Computed values

HSE12s gives Cu$_{\mathrm{i}}$[0] in CaMg$_2$Cu$_2$ in I4/mmm, #139 (25-atom cell) a DOS within ~0.4 eV of E$_F$ of 0.391 states/eV per atom.